Calculated properties

ordered Hf0.5Ti0.5Si (P2_1/m, no. 11)
functional: PW91
remark: doubtful: it includes the strain energy of another functional's geometry
formation energy: -0.74 eV/atom

Ca3CdO4 (P4/mmm, no. 123)
functional: GGA-PBE
computed band gap: 1.94 eV